Simulation summary

| formula | space group | case | functional | lattice constant a [Å] | mean distance from the doped site to its 8 nearest neighbours [Å] | change in volume per atom [%] |
|---|---|---|---|---|---|---|
| Ti₅Rh₃ | Im-3m, No. 229 | point defect Co_{Rh}, 1-in-12 replacement | DFT-r2SCAN | 6.191 | 2.642 | -0.700 |